First-principles data

Task: estimate the PBEsol result for a vacancy on the tantalum sublattice in theta-TaN (remark: not checked against measurements).
Answer: change in defect formation energy at -1.5% volumetric strain under hydrostatic deformation -136 meV, change in defect formation energy at +1.5% volumetric strain under hydrostatic deformation 116 meV, formation energy relative to the unstrained crystal at -2% biaxial strain in the (001) plane -32 meV, formation energy relative to the unstrained crystal at +2% biaxial strain in the (001) plane -117 meV, formation energy change ΔE_form (uniaxial stress ∥ [100], -1% strain) 0 meV and formation energy change ΔE_form (uniaxial stress ∥ [100], +1% strain) -16 meV

Task: estimate the HSE06 result for interstitial Ni in 4H-SiC (P63mc) (in its lowest form at each charge) (remark: not checked against measurements).
Answer: hydrostatic strain-induced shift in formation energy for charge state q = +2 at ΔV/V = -1.5%, with E_F at the valence band maximum 166 meV, hydrostatic strain-induced shift in formation energy for charge state q = +2 at ΔV/V = +1.5%, with E_F at the valence band maximum -159 meV, change in defect formation energy at -2% biaxial strain in the (001) plane for charge state +2, with the Fermi level at the VBM 652 meV, change in defect formation energy at +2% biaxial strain in the (001) plane for charge state +2, with the Fermi level at the VBM -258 meV, change in defect formation energy at -1% strain under uniaxial stress along [100] for charge state +2, most favorable orientation, Fermi level at the VBM 228 meV and change in defect formation energy at +1% strain under uniaxial stress along [100] for charge state +2, most favorable orientation, Fermi level at the VBM -19 meV

Q: What does HSE06 give for an aluminum-on-yttrium substitution in bixbyite Y₂O₃ (lowest formation energy configuration for each q) (remark: the supercell may bias an open shell's anisotropy; not checked against measurements)?
A: The hydrostatic strain-induced shift in formation energy for charge state q = +1 at ΔV/V = -1.5%, with E_F at the valence band maximum is -164 meV, the hydrostatic strain-induced shift in formation energy for charge state q = +1 at ΔV/V = +1.5%, with E_F at the valence band maximum is 150 meV, the E_f(ε) − E_f(0) for charge state q = +1 with E_F at the VBM, biaxial strain ε = -2% in the (001) plane, most favorable orientation is -282 meV, the E_f(ε) − E_f(0) for charge state q = +1 with E_F at the VBM, biaxial strain ε = +2% in the (001) plane, most favorable orientation is 188 meV, the change in defect formation energy at -1% strain under uniaxial stress along [110] for charge state +1, most favorable orientation, Fermi level at the VBM is -65 meV and the change in defect formation energy at +1% strain under uniaxial stress along [110] for charge state +1, most favorable orientation, Fermi level at the VBM is 24 meV.

Q: What does HSE06 give for a tantalum-on-aluminum substitution in wurtzite AlN (P6₃mc, no. 186) (lowest formation energy configuration for each q) (remark: not checked against measurements)?
A: The hydrostatic strain-induced shift in formation energy for charge state q = +2 at ΔV/V = -1.5%, with E_F at the valence band maximum is 129 meV, the hydrostatic strain-induced shift in formation energy for charge state q = +2 at ΔV/V = +1.5%, with E_F at the valence band maximum is -124 meV, the change in defect formation energy at -2% biaxial strain in the (001) plane for charge state +2, with the Fermi level at the VBM is -1 meV, the change in defect formation energy at +2% biaxial strain in the (001) plane for charge state +2, with the Fermi level at the VBM is 0 meV, the change in defect formation energy at -1% strain under uniaxial stress along [100] for charge state +2, most favorable orientation, Fermi level at the VBM is -10 meV and the change in defect formation energy at +1% strain under uniaxial stress along [100] for charge state +2, most favorable orientation, Fermi level at the VBM is 4 meV.

Task: estimate the HSE06 result for a vacancy of Si in HfSiO4 (I41/amd) (in its lowest form at each charge) (remark: a doubtful state; not checked against measurements).
Answer: hydrostatic strain-induced shift in formation energy for charge state q = -4 at ΔV/V = -1.5%, with E_F at the valence band maximum 140 meV, hydrostatic strain-induced shift in formation energy for charge state q = -4 at ΔV/V = +1.5%, with E_F at the valence band maximum -179 meV, change in defect formation energy at -2% biaxial strain in the (001) plane for charge state -4, with the Fermi level at the VBM -40 meV, change in defect formation energy at +2% biaxial strain in the (001) plane for charge state -4, with the Fermi level at the VBM -162 meV, change in defect formation energy at -1% strain under uniaxial stress along [100] for charge state -4, most favorable orientation, Fermi level at the VBM -7 meV and change in defect formation energy at +1% strain under uniaxial stress along [100] for charge state -4, most favorable orientation, Fermi level at the VBM -42 meV

Task: estimate the HSE06 result for an aluminum-on-scandium substitution in cubic Sc₂O₃ (Ia-3, no. 206) (lowest formation energy configuration for each q) (remark: the supercell may bias an open shell's anisotropy; not checked against measurements).
Answer: hydrostatic strain-induced shift in formation energy for charge state q = +1 at ΔV/V = -1.5%, with E_F at the valence band maximum -105 meV, hydrostatic strain-induced shift in formation energy for charge state q = +1 at ΔV/V = +1.5%, with E_F at the valence band maximum 99 meV, E_f(ε) − E_f(0) for charge state q = +1 with E_F at the VBM, biaxial strain ε = -2% in the (001) plane, most favorable orientation -184 meV, E_f(ε) − E_f(0) for charge state q = +1 with E_F at the VBM, biaxial strain ε = +2% in the (001) plane, most favorable orientation 172 meV, change in defect formation energy at -1% strain under uniaxial stress along [110] for charge state +1, most favorable orientation, Fermi level at the VBM -33 meV and change in defect formation energy at +1% strain under uniaxial stress along [110] for charge state +1, most favorable orientation, Fermi level at the VBM 24 meV

Q: What does HSE06 give for a hafnium–oxygen divacancy in HfO₂ (Pca2₁, no. 29) (lowest formation energy configuration for each q) (remark: not checked against measurements)?
A: The hydrostatic strain-induced shift in formation energy for charge state q = -2 at ΔV/V = -1.5%, with E_F at the valence band maximum is 120 meV, the hydrostatic strain-induced shift in formation energy for charge state q = -2 at ΔV/V = +1.5%, with E_F at the valence band maximum is -132 meV, the change in defect formation energy at -2% biaxial strain in the (001) plane for charge state -2, with the Fermi level at the VBM is -134 meV, the change in defect formation energy at +2% biaxial strain in the (001) plane for charge state -2, with the Fermi level at the VBM is -112 meV, the strain-induced shift in formation energy for charge state q = -2 with E_F at the valence band maximum, uniaxial stress along [100], ε = -1% is -26 meV and the strain-induced shift in formation energy for charge state q = -2 with E_F at the valence band maximum, uniaxial stress along [100], ε = +1% is 10 meV.

Q: What does HSE06 give for Zn on In's site in bixbyite In2O3 (Ia-3) (in its lowest form at each charge) (remark: not checked against measurements)?
A: The hydrostatic strain-induced shift in formation energy for charge state q = -1 at ΔV/V = -1.5%, with E_F at the valence band maximum is -52 meV, the hydrostatic strain-induced shift in formation energy for charge state q = -1 at ΔV/V = +1.5%, with E_F at the valence band maximum is 45 meV, the E_f(ε) − E_f(0) for charge state q = -1 with E_F at the VBM, biaxial strain ε = -2% in the (001) plane, most favorable orientation is -118 meV, the E_f(ε) − E_f(0) for charge state q = -1 with E_F at the VBM, biaxial strain ε = +2% in the (001) plane, most favorable orientation is 20 meV, the change in defect formation energy at -1% strain under uniaxial stress along [110] for charge state -1, most favorable orientation, Fermi level at the VBM is -22 meV and the change in defect formation energy at +1% strain under uniaxial stress along [110] for charge state -1, most favorable orientation, Fermi level at the VBM is 3 meV.

Task: estimate the HSE06 result for a silicon-on-gallium substitution next to an oxygen self-interstitial in InGaZnO₄ (P2/m, no. 10) (no cation disorder, lowest-energy defect geometry at each charge) (remark: not checked against measurements).
Answer: hydrostatic strain-induced shift in formation energy for charge state q = -1 at ΔV/V = -1.5%, with E_F at the valence band maximum 28 meV, hydrostatic strain-induced shift in formation energy for charge state q = -1 at ΔV/V = +1.5%, with E_F at the valence band maximum -34 meV, change in defect formation energy at -2% biaxial strain in the (001) plane for charge state -1, with the Fermi level at the VBM 397 meV, change in defect formation energy at +2% biaxial strain in the (001) plane for charge state -1, with the Fermi level at the VBM -404 meV, strain-induced shift in formation energy for charge state q = -1 with E_F at the valence band maximum, uniaxial stress along [100], ε = -1% 36 meV and strain-induced shift in formation energy for charge state q = -1 with E_F at the valence band maximum, uniaxial stress along [100], ε = +1% -39 meV

Q: What does HSE06 give for a fluorine-on-oxygen substitution next to an interstitial hydrogen atom in monoclinic ZrO₂ (P2₁/c, no. 14) (lowest formation energy configuration for each q) (remark: not checked against measurements)?
A: The formation energy change ΔE_form of the defect in charge state 0 for a -1.5% hydrostatic change in cell volume is 29 meV, the formation energy change ΔE_form of the defect in charge state 0 for a +1.5% hydrostatic change in cell volume is -31 meV, the strain-induced shift in formation energy under +2% in-plane biaxial strain on (001), charge state q = 0 is -104 meV, the formation energy relative to the unstrained crystal at -1% strain under [100] uniaxial stress, defect charge 0 is 25 meV and the formation energy relative to the unstrained crystal at +1% strain under [100] uniaxial stress, defect charge 0 is -26 meV.

Q: What does HSE06 give for an interstitial tungsten atom in zincblende GaAs (F-43m, no. 216) (lowest formation energy configuration for each q)?
A: The hydrostatic strain-induced shift in formation energy for charge state q = +1 at ΔV/V = -1.5%, with E_F at the valence band maximum is 59 meV, the hydrostatic strain-induced shift in formation energy for charge state q = +1 at ΔV/V = +1.5%, with E_F at the valence band maximum is -54 meV, the E_f(ε) − E_f(0) for charge state q = +1 with E_F at the VBM, biaxial strain ε = -2% in the (001) plane, most favorable orientation is 157 meV, the E_f(ε) − E_f(0) for charge state q = +1 with E_F at the VBM, biaxial strain ε = +2% in the (001) plane, most favorable orientation is 48 meV, the change in defect formation energy at -1% strain under uniaxial stress along [110] for charge state +1, most favorable orientation, Fermi level at the VBM is 70 meV and the change in defect formation energy at +1% strain under uniaxial stress along [110] for charge state +1, most favorable orientation, Fermi level at the VBM is 1 meV.

Q: What does HSE06 give for an oxygen self-interstitial next to an oxygen self-interstitial in beta-Ga₂O₃ (C2/m, no. 12) (lowest formation energy configuration for each q) (remark: not checked against measurements)?
A: The hydrostatic strain-induced shift in formation energy for charge state q = -2 at ΔV/V = -1.5%, with E_F at the valence band maximum is 252 meV, the hydrostatic strain-induced shift in formation energy for charge state q = -2 at ΔV/V = +1.5%, with E_F at the valence band maximum is -249 meV, the change in defect formation energy at -2% biaxial strain in the (001) plane for charge state -2, with the Fermi level at the VBM is 355 meV, the change in defect formation energy at +2% biaxial strain in the (001) plane for charge state -2, with the Fermi level at the VBM is -497 meV, the strain-induced shift in formation energy for charge state q = -2 with E_F at the valence band maximum, uniaxial stress along [100], ε = -1% is 2 meV and the strain-induced shift in formation energy for charge state q = -2 with E_F at the valence band maximum, uniaxial stress along [100], ε = +1% is 5 meV.

Task: estimate the HSE06 result for a phosphorus-on-silicon substitution next to an interstitial hydrogen atom in quartz (SiO₂) (P3₂21, no. 154) (lowest formation energy configuration for each q) (remark: not checked against measurements).
Answer: formation energy change ΔE_form of the defect in charge state 0 for a -1.5% hydrostatic change in cell volume 8 meV, formation energy change ΔE_form of the defect in charge state 0 for a +1.5% hydrostatic change in cell volume -6 meV, strain-induced shift in formation energy under -2% in-plane biaxial strain on (001), charge state q = 0 6 meV, E_form(ε = -1%) − E_form(ε = 0), uniaxial σ ∥ [100], q = 0, lowest-energy orientation -29 meV and E_form(ε = +1%) − E_form(ε = 0), uniaxial σ ∥ [100], q = 0, lowest-energy orientation -33 meV

Q: What does HSE06 give for aluminum on a lattice site next to gallium on a lattice site in diamond cubic Si (Fd-3m, no. 227) (lowest formation energy configuration for each q) (remark: the pair may not be bound)?
A: The hydrostatic strain-induced shift in formation energy for charge state q = -2 at ΔV/V = -1.5%, with E_F at the valence band maximum is 78 meV, the hydrostatic strain-induced shift in formation energy for charge state q = -2 at ΔV/V = +1.5%, with E_F at the valence band maximum is -79 meV, the E_f(ε) − E_f(0) for charge state q = -2 with E_F at the VBM, biaxial strain ε = -2% in the (001) plane, most favorable orientation is -71 meV, the change in defect formation energy at -1% strain under uniaxial stress along [110] for charge state -2, most favorable orientation, Fermi level at the VBM is -119 meV and the change in defect formation energy at +1% strain under uniaxial stress along [110] for charge state -2, most favorable orientation, Fermi level at the VBM is -112 meV.

Task: estimate the HSE06 result for interstitial O next to interstitial O in hexagonal La2O3 (P-3m1) (in its lowest form at each charge) (remark: the pair may not be bound; not checked against measurements).
Answer: formation energy change ΔE_form of the defect in charge state 0 for a -1.5% hydrostatic change in cell volume 239 meV, formation energy change ΔE_form of the defect in charge state 0 for a +1.5% hydrostatic change in cell volume -234 meV, strain-induced shift in formation energy under -2% in-plane biaxial strain on (001), charge state q = 0 350 meV, strain-induced shift in formation energy under +2% in-plane biaxial strain on (001), charge state q = 0 -372 meV, E_form(ε = -1%) − E_form(ε = 0), uniaxial σ ∥ [100], q = 0, lowest-energy orientation -20 meV and E_form(ε = +1%) − E_form(ε = 0), uniaxial σ ∥ [100], q = 0, lowest-energy orientation -88 meV

Q: What does HSE06 give for an oxygen-on-fluorine substitution next to an interstitial hydrogen atom in CaF₂ (Fm-3m, no. 225) (lowest formation energy configuration for each q) (remark: the supercell may bias an open shell's anisotropy; not checked against measurements)?
A: The hydrostatic strain-induced shift in formation energy for charge state q = +1 at ΔV/V = -1.5%, with E_F at the valence band maximum is 61 meV, the hydrostatic strain-induced shift in formation energy for charge state q = +1 at ΔV/V = +1.5%, with E_F at the valence band maximum is -61 meV, the E_f(ε) − E_f(0) for charge state q = +1 with E_F at the VBM, biaxial strain ε = -2% in the (001) plane, most favorable orientation is 87 meV, the E_f(ε) − E_f(0) for charge state q = +1 with E_F at the VBM, biaxial strain ε = +2% in the (001) plane, most favorable orientation is -79 meV, the change in defect formation energy at -1% strain under uniaxial stress along [110] for charge state +1, most favorable orientation, Fermi level at the VBM is -11 meV and the change in defect formation energy at +1% strain under uniaxial stress along [110] for charge state +1, most favorable orientation, Fermi level at the VBM is -40 meV.

Task: estimate the HSE06 result for an oxygen–tin divacancy in tetragonal rutile SnO₂ (lowest formation energy configuration for each q) (remark: not checked against measurements).
Answer: hydrostatic strain-induced shift in formation energy for charge state q = -2 at ΔV/V = -1.5%, with E_F at the valence band maximum 124 meV, hydrostatic strain-induced shift in formation energy for charge state q = -2 at ΔV/V = +1.5%, with E_F at the valence band maximum -159 meV, change in defect formation energy at -2% biaxial strain in the (001) plane for charge state -2, with the Fermi level at the VBM 252 meV, change in defect formation energy at +2% biaxial strain in the (001) plane for charge state -2, with the Fermi level at the VBM -422 meV, change in defect formation energy at -1% strain under uniaxial stress along [100] for charge state -2, most favorable orientation, Fermi level at the VBM 33 meV and change in defect formation energy at +1% strain under uniaxial stress along [100] for charge state -2, most favorable orientation, Fermi level at the VBM -34 meV

Task: estimate the HSE06 result for a gallium self-interstitial in zincblende GaP (F-43m, no. 216) (lowest formation energy configuration for each q) (remark: not checked against measurements).
Answer: hydrostatic strain-induced shift in formation energy for charge state q = +1 at ΔV/V = -1.5%, with E_F at the valence band maximum 160 meV, hydrostatic strain-induced shift in formation energy for charge state q = +1 at ΔV/V = +1.5%, with E_F at the valence band maximum -155 meV, change in defect formation energy at -2% biaxial strain in the (001) plane for charge state +1, with the Fermi level at the VBM 323 meV, change in defect formation energy at +2% biaxial strain in the (001) plane for charge state +1, with the Fermi level at the VBM -98 meV, strain-induced shift in formation energy for charge state q = +1 with E_F at the valence band maximum, uniaxial stress along [110], ε = -1% 117 meV and strain-induced shift in formation energy for charge state q = +1 with E_F at the valence band maximum, uniaxial stress along [110], ε = +1% -26 meV

Task: estimate the HSE06 result for N on C's site next to interstitial H in C (Fd-3m) (in its lowest form at each charge).
Answer: hydrostatic strain-induced shift in formation energy for charge state q = +1 at ΔV/V = -1.5%, with E_F at the valence band maximum 198 meV, hydrostatic strain-induced shift in formation energy for charge state q = +1 at ΔV/V = +1.5%, with E_F at the valence band maximum -194 meV, E_f(ε) − E_f(0) for charge state q = +1 with E_F at the VBM, biaxial strain ε = -2% in the (001) plane, most favorable orientation 599 meV, E_f(ε) − E_f(0) for charge state q = +1 with E_F at the VBM, biaxial strain ε = +2% in the (001) plane, most favorable orientation -213 meV, change in defect formation energy at -1% strain under uniaxial stress along [110] for charge state +1, most favorable orientation, Fermi level at the VBM 54 meV and change in defect formation energy at +1% strain under uniaxial stress along [110] for charge state +1, most favorable orientation, Fermi level at the VBM -164 meV

Q: What does HSE06 give for a carbon-on-oxygen substitution next to a fluorine-on-oxygen substitution in ordered Hf₀.₅Zr₀.₅O₂ (Pc, no. 7) (ordered alloy, ground-state structure in each charge state) (remark: the supercell may bias an open shell's anisotropy; not checked against measurements)?
A: The hydrostatic strain-induced shift in formation energy for charge state q = -2 at ΔV/V = -1.5%, with E_F at the valence band maximum is 212 meV, the hydrostatic strain-induced shift in formation energy for charge state q = -2 at ΔV/V = +1.5%, with E_F at the valence band maximum is -193 meV, the change in defect formation energy at -2% biaxial strain in the (001) plane for charge state -2, with the Fermi level at the VBM is 243 meV, the change in defect formation energy at +2% biaxial strain in the (001) plane for charge state -2, with the Fermi level at the VBM is -212 meV, the strain-induced shift in formation energy for charge state q = -2 with E_F at the valence band maximum, uniaxial stress along [100], ε = -1% is -28 meV and the strain-induced shift in formation energy for charge state q = -2 with E_F at the valence band maximum, uniaxial stress along [100], ε = +1% is 30 meV.

Q: What does HSE06 give for an oxygen-on-nitrogen substitution next to a vacancy on the nitrogen sublattice in beta-Si₃N₄ (lowest formation energy configuration for each q) (remark: the pair may not be bound; not checked against measurements)?
A: The hydrostatic strain-induced shift in formation energy for charge state q = +2 at ΔV/V = -1.5%, with E_F at the valence band maximum is -61 meV, the hydrostatic strain-induced shift in formation energy for charge state q = +2 at ΔV/V = +1.5%, with E_F at the valence band maximum is 42 meV, the change in defect formation energy at -2% biaxial strain in the (001) plane for charge state +2, with the Fermi level at the VBM is 103 meV, the change in defect formation energy at +2% biaxial strain in the (001) plane for charge state +2, with the Fermi level at the VBM is -298 meV, the change in defect formation energy at -1% strain under uniaxial stress along [100] for charge state +2, most favorable orientation, Fermi level at the VBM is -62 meV and the change in defect formation energy at +1% strain under uniaxial stress along [100] for charge state +2, most favorable orientation, Fermi level at the VBM is -97 meV.

Task: estimate the HSE06 result for an aluminum-on-germanium substitution in tetragonal GeO₂ (lowest formation energy configuration for each q) (remark: not checked against measurements).
Answer: hydrostatic strain-induced shift in formation energy for charge state q = -1 at ΔV/V = -1.5%, with E_F at the valence band maximum -1 meV, hydrostatic strain-induced shift in formation energy for charge state q = -1 at ΔV/V = +1.5%, with E_F at the valence band maximum 0 meV, change in defect formation energy at -2% biaxial strain in the (001) plane for charge state -1, with the Fermi level at the VBM 18 meV, change in defect formation energy at +2% biaxial strain in the (001) plane for charge state -1, with the Fermi level at the VBM -4 meV, strain-induced shift in formation energy for charge state q = -1 with E_F at the valence band maximum, uniaxial stress along [100], ε = -1% 8 meV and strain-induced shift in formation energy for charge state q = -1 with E_F at the valence band maximum, uniaxial stress along [100], ε = +1% 5 meV

Q: What does PBEsol give for a germanium-on-silicon substitution in alpha-MoSi₂ (remark: not checked against measurements)?
A: The change in defect formation energy at -1.5% volumetric strain under hydrostatic deformation is 48 meV, the change in defect formation energy at +1.5% volumetric strain under hydrostatic deformation is -46 meV, the formation energy relative to the unstrained crystal at -2% biaxial strain in the (001) plane is 96 meV, the formation energy relative to the unstrained crystal at +2% biaxial strain in the (001) plane is -86 meV, the formation energy change ΔE_form (uniaxial stress ∥ [100], -1% strain) is 17 meV and the formation energy change ΔE_form (uniaxial stress ∥ [100], +1% strain) is -16 meV.

Q: What does PBEsol give for Sc on Al's site in B2 NiAl (Pm-3m) (remark: not checked against measurements)?
A: The change in defect formation energy at -1.5% volumetric strain under hydrostatic deformation is 113 meV, the change in defect formation energy at +1.5% volumetric strain under hydrostatic deformation is -109 meV, the formation energy relative to the unstrained crystal at -2% biaxial strain in the (001) plane is 118 meV, the formation energy relative to the unstrained crystal at +2% biaxial strain in the (001) plane is -83 meV, the formation energy change ΔE_form (uniaxial stress ∥ [100], -1% strain) is 18 meV and the formation energy change ΔE_form (uniaxial stress ∥ [100], +1% strain) is -14 meV.

Q: What does PBEsol give for Mo on Cu's site in Cu (Fm-3m) (remark: this method missed its lab check)?
A: The change in defect formation energy at -1.5% volumetric strain under hydrostatic deformation is 88 meV, the change in defect formation energy at +1.5% volumetric strain under hydrostatic deformation is -82 meV, the formation energy relative to the unstrained crystal at -2% biaxial strain in the (111) plane is 142 meV, the formation energy relative to the unstrained crystal at +2% biaxial strain in the (111) plane is -144 meV, the formation energy change ΔE_form (uniaxial stress ∥ [100], -1% strain) is 6 meV and the formation energy change ΔE_form (uniaxial stress ∥ [100], +1% strain) is -14 meV.

Q: What does HSE06 give for an interstitial hydrogen atom next to an interstitial hydrogen atom in periclase (MgO) (lowest formation energy configuration for each q) (remark: the pair may not be bound; not checked against measurements)?
A: The hydrostatic strain-induced shift in formation energy for charge state q = -2 at ΔV/V = -1.5%, with E_F at the valence band maximum is 374 meV, the hydrostatic strain-induced shift in formation energy for charge state q = -2 at ΔV/V = +1.5%, with E_F at the valence band maximum is -368 meV, the E_f(ε) − E_f(0) for charge state q = -2 with E_F at the VBM, biaxial strain ε = -2% in the (001) plane, most favorable orientation is 312 meV, the E_f(ε) − E_f(0) for charge state q = -2 with E_F at the VBM, biaxial strain ε = +2% in the (001) plane, most favorable orientation is -910 meV, the change in defect formation energy at -1% strain under uniaxial stress along [110] for charge state -2, most favorable orientation, Fermi level at the VBM is 64 meV and the change in defect formation energy at +1% strain under uniaxial stress along [110] for charge state -2, most favorable orientation, Fermi level at the VBM is -292 meV.

Q: What does HSE06 give for a silicon-on-indium substitution next to a vacancy on the gallium sublattice in CuAu-type In₀.₅Ga₀.₅As (ordered alloy, ground-state structure in each charge state) (remark: not checked against measurements)?
A: The hydrostatic strain-induced shift in formation energy for charge state q = -1 at ΔV/V = -1.5%, with E_F at the valence band maximum is -181 meV, the hydrostatic strain-induced shift in formation energy for charge state q = -1 at ΔV/V = +1.5%, with E_F at the valence band maximum is 152 meV, the change in defect formation energy at -2% biaxial strain in the (001) plane for charge state -1, with the Fermi level at the VBM is -271 meV, the change in defect formation energy at +2% biaxial strain in the (001) plane for charge state -1, with the Fermi level at the VBM is 129 meV, the ΔE_form (-1% strain, uniaxial stress ∥ [100] of tetragonal cell, q = -1, E_F at VBM, most stable orientation) is -105 meV and the ΔE_form (+1% strain, uniaxial stress ∥ [100] of tetragonal cell, q = -1, E_F at VBM, most stable orientation) is 5 meV.

Q: What does PBEsol give for palladium on a lattice site in Ta (Im-3m, no. 229) (remark: this method missed its lab check)?
A: The change in defect formation energy at -1.5% volumetric strain under hydrostatic deformation is -72 meV, the change in defect formation energy at +1.5% volumetric strain under hydrostatic deformation is 69 meV, the formation energy relative to the unstrained crystal at -2% biaxial strain in the (110) plane is -99 meV, the formation energy relative to the unstrained crystal at +2% biaxial strain in the (110) plane is 80 meV, the formation energy change ΔE_form (uniaxial stress ∥ [100], -1% strain) is -13 meV and the formation energy change ΔE_form (uniaxial stress ∥ [100], +1% strain) is 11 meV.

Q: What does HSE06 give for a fluorine-on-oxygen substitution next to a magnesium-on-titanium substitution in anatase (TiO₂) (lowest formation energy configuration for each q) (remark: not checked against measurements)?
A: The hydrostatic strain-induced shift in formation energy for charge state q = -1 at ΔV/V = -1.5%, with E_F at the valence band maximum is 73 meV, the change in defect formation energy at -2% biaxial strain in the (001) plane for charge state -1, with the Fermi level at the VBM is 273 meV and the change in defect formation energy at -1% strain under uniaxial stress along [100] for charge state -1, most favorable orientation, Fermi level at the VBM is 39 meV.

Task: estimate the PBEsol result for a tin-on-titanium substitution in cubic TiC (remark: not checked against measurements).
Answer: change in defect formation energy at -1.5% volumetric strain under hydrostatic deformation 167 meV, change in defect formation energy at +1.5% volumetric strain under hydrostatic deformation -163 meV, formation energy relative to the unstrained crystal at -2% biaxial strain in the (001) plane 355 meV, formation energy relative to the unstrained crystal at +2% biaxial strain in the (001) plane -332 meV, formation energy change ΔE_form (uniaxial stress ∥ [100], -1% strain) 71 meV and formation energy change ΔE_form (uniaxial stress ∥ [100], +1% strain) -69 meV

Task: estimate the HSE06 result for cobalt on a lattice site in diamond-cubic Ge (Fd-3m, no. 227) (lowest formation energy configuration for each q).
Answer: formation energy change ΔE_form of the defect in charge state 0 for a -1.5% hydrostatic change in cell volume -17 meV, formation energy change ΔE_form of the defect in charge state 0 for a +1.5% hydrostatic change in cell volume 13 meV, strain-induced change in formation energy of the defect in charge state 0, most favourable orientation, (001) biaxial strain of -2% -239 meV, E_form(ε = -1%) − E_form(ε = 0), uniaxial σ ∥ [110], q = 0, lowest-energy orientation -49 meV and E_form(ε = +1%) − E_form(ε = 0), uniaxial σ ∥ [110], q = 0, lowest-energy orientation -47 meV

Task: estimate the PBEsol result for silver on a lattice site in α-Ti (P6₃/mmc, no. 194) (remark: this method missed its lab check).
Answer: change in defect formation energy at -1.5% volumetric strain under hydrostatic deformation -6 meV, change in defect formation energy at +1.5% volumetric strain under hydrostatic deformation 7 meV, formation energy relative to the unstrained crystal at -2% biaxial strain in the (001) plane -45 meV, formation energy relative to the unstrained crystal at +2% biaxial strain in the (001) plane 46 meV, formation energy change ΔE_form (uniaxial stress ∥ [100], -1% strain) -7 meV and formation energy change ΔE_form (uniaxial stress ∥ [100], +1% strain) 8 meV